A15 Mo$_3$Ga (210) (Pm-3n, #223) by DFT-r2SCAN -> surface energy γ 2.9 J m⁻²
Pd5S8 (F-43m), (100) surface by DFT-r2SCAN -> surface energy γ 0.6 J m⁻²
B2 La1 Ni8 Sr1 (10-10) (P6/mmm, #191), no spin by DFT-r2SCAN -> surface energy γ 1.7 J m⁻²
Cd3 O1 Zr3 (110) (Fd-3m, #227) by r2SCAN+rVV10 -> surface energy γ 1.6 J m⁻²
Al1 Au2 Ti1 (110) (Fm-3m, #225) by DFT-PBEsol -> surface energy γ 1.4 J m⁻²
Mn1 Pt1 Zn2 (211) (Fm-3m, #225) by DFT-r2SCAN -> surface energy γ 1.5 J m⁻²
clinopyroxene SrCoGe$_2$O$_6$ (010) by DFT-r2SCAN -> surface energy γ 0.8 J m⁻²
AgCdInSe3 (C2221), (010) surface by r2SCAN+rVV10 -> surface energy γ 0.5 J m⁻²
F2 O1 Sb4 Sr8 (110) (I4/mmm, #139) by r2SCAN+rVV10 -> surface energy γ 0.7 J m⁻²
Bi16 Lu1 Mg7 O48 (111) (Fmmm, #69) by DFT-r2SCAN -> surface energy γ 1.3 J m⁻²
AlB2-type ThNi$_2$ (0001), no spin by DFT-PBEsol -> surface energy γ 1.7 J m⁻²
Cr2 Cu1 Te4 (111) (Fd-3m, #227) by DFT-r2SCAN -> surface energy γ 0.6 J m⁻²
Ac1 Ca1 In1 (10-10) (P6$_3$/mmc, #194) by DFT-PBEsol -> surface energy γ 0.9 J m⁻²
chalcopyrite MgSnSb$_2$ (100) by r2SCAN+rVV10 -> surface energy γ 0.6 J m⁻²
Ag1 Cs2 S4 V1 (012) (Fddd, #70) by DFT-r2SCAN -> surface energy γ 0.2 J m⁻²
TaNiSi (Pnma), (013) surface, no spin by DFT-r2SCAN -> surface energy γ 2.7 J m⁻²